Q: What does GFN1-xTB (tight binding) give for trigonal SnPt<sub>3</sub>SSe<sub>7</sub> (space group P3m1)?
A: The density of states within about 0.4 eV of the Fermi energy is 0.437 states/eV per atom.

Q: What does PBEsol give for the neutral Rb self-interstitial (Rb<sub>i</sub>) in tetragonal Rb<sub>2</sub>NiBr<sub>4</sub>Cl<sub>2</sub> (space group I4/mmm) (36-atom cell)?
A: The density of states within about 0.4 eV of the Fermi energy is 0.273 states/eV per atom.

Task: estimate the HSE06 result for the neutral Cu vacancy (V<sub>Cu</sub>) in rhombohedral Sc<sub>4</sub>Pt<sub>2</sub>AgCu (space group R-3m) (32-atom cell).
Answer: density of states within about 0.4 eV of the Fermi energy 0.516 states/eV per atom

Q: What does r²SCAN give for a neutral Ni vacancy (12-fold site) in Ni7Cu2 (space group P-62m) (27-atom cell)?
A: The average displacement of first-nearest-neighbor atoms away from the defect site is -0.031 Å and the largest displacement magnitude among host-lattice atoms is 0.241 Å.

Task: estimate the TM result for a sheet of ZrSnS4 (space group Cm) (2 layers).
Answer: calculated direct gap E<sub>g</sub>,dir 1.082 eV

Task: estimate the PBEsol+SOC result for SrAgCrTe3 (space group P21/m).
Answer: highest spin moment of any atom 3.160 μ_B and largest absolute orbital contribution to an atom's magnetic moment 0.024 μ_B

Task: estimate the HSE06 result for trigonal Nb<sub>3</sub>WMn<sub>8</sub> (space group P3m1).
Answer: density of states within about 0.4 eV of the Fermi energy 0.869 states/eV per atom

Task: estimate the r²SCAN result for Bi substituting for Sn (Bi<sub>Sn</sub>) in cubic MnCo<sub>2</sub>Sn (space group Fm-3m) (1 in 8).
Answer: density of states within about 0.4 eV of the Fermi energy 0.501 states/eV per atom, spin polarization near the Fermi level 4.70 % and highest spin moment of any atom 3.505 μ_B

Q: What does HSE06 give for hexagonal Ti<sub>5</sub>Ta (space group P-62m) (remark: doubtful: it includes the strain energy of another functional's geometry)?
A: The ΔE<sub>f</sub> is 0.1 eV atom⁻¹.

Task: estimate the r²SCAN result for Lu substituting for Sc (Lu<sub>Sc</sub>) (14-fold site) in orthorhombic Mg<sub>5</sub>Sc<sub>3</sub> (space group Cmmm) (1 in 12).
Answer: substitution energy E<sub>sub</sub> 0.1 eV

Task: estimate the GFN1-xTB (tight binding) result for tetragonal Ti<sub>4</sub>N<sub>3</sub> (space group I4/mmm).
Answer: polycrystalline shear modulus in the Voigt-Reuss-Hill approximation 71.16 GPa, VRH Young's modulus 192.1 GPa, C11 294.1 GPa, C12 174.6 GPa, C13 182.3 GPa and C33 251.7 GPa

Task: estimate the PBEsol result for vanadium substituting for Mo (site 6 of 7) in orthorhombic Ti<sub>3</sub>Mo<sub>13</sub> (space group Amm2) (1 in 26).
Answer: density of states within about 0.4 eV of the Fermi energy 0.639 states/eV per atom

Q: What does rVV10 give for a neutral P vacancy in AlBNP (space group R3m) (64-atom cell) (remark: doubtful: the moment doesn't fit the electron count, so bands are partly filled on this k-mesh)?
A: The M<sub>tot</sub> per cell is 0.717 μ_B and the highest spin moment of any atom is 0.075 μ_B.

Q: What does PBEsol give for rhombohedral Bi<sub>2</sub>Sb<sub>2</sub>Te<sub>3</sub> (space group R-3m)?
A: The mean atomic volume is 32 Å^3/atom.

Task: estimate the r2SCAN+SOC result for Cd substituting for Mg in MgY3O (space group R-3m) (1 in 7) (remark: doubtful: it includes the strain energy of another functional's geometry).
Answer: substitution energy E<sub>sub</sub> -0.7 eV

Task: estimate the HSE06 result for the neutral Ti vacancy (V<sub>Ti</sub>) in tetragonal Ti<sub>2</sub>FeRh<sub>5</sub>B<sub>2</sub> (space group P4/mbm) (40-atom cell) (remark: doubtful).
Answer: spin polarization near the Fermi level 3.84 % and M<sub>tot</sub> per cell 21.21 μ_B

Task: estimate the HSE06 result for the neutral Bi self-interstitial (Bi<sub>i</sub>) in tetragonal Zr<sub>8</sub>Bi (space group I4/mmm) (27-atom cell, Zr-rich) (remark: doubtful: it includes the strain energy of another functional's geometry).
Answer: E<sub>form</sub> 4.3 eV

Task: estimate the r2SCAN+D3(BJ)-ATM+SOC result for a neutral Se-on-S antisite (site 4 of 6) in TaMoS3Se (space group P3m1) (36-atom cell).
Answer: density of states within about 0.4 eV of the Fermi energy 0.337 states/eV per atom

Task: estimate the PBEsol result for the (110) surface of Y5IrZn4 (space group P4/mmm) (7.4 Å film).
Answer: WF 3.6 eV

Q: What does r²SCAN give for the (110) surface of K2RuBr6 (space group C2/m) (11.7 Å film)?
A: The calculated band gap is 0.3 eV.

Q: What does r2SCAN+SOC give for a neutral Y-on-Mg antisite defect (Y<sub>Mg</sub>) in trigonal Mg<sub>3</sub>Y<sub>3</sub>PtCuZn (space group P3) (27-atom cell)?
A: The density of states within about 0.4 eV of the Fermi energy is 0.714 states/eV per atom.

Q: What does PBEsol give for Ge substituting for Al (Ge<sub>Al</sub>) (12-fold site) in tetragonal TiPtAl<sub>5</sub> (space group P4/mmm) (1 in 20)?
A: The density of states within about 0.4 eV of the Fermi energy is 0.510 states/eV per atom.

Q: What does r²SCAN give for I substituting for Te (site 2 of 2) in La8Bi3Te4Se (space group R-3m) (1 in 8)?
A: The density of states within about 0.4 eV of the Fermi energy is 0.569 states/eV per atom.

Q: What does GW (G0W0@PBE) give for the (11-20) face of trigonal SrGaSiH (space group P3m1) (4.2 Å film)?
A: The calculated band gap is 1.7 eV.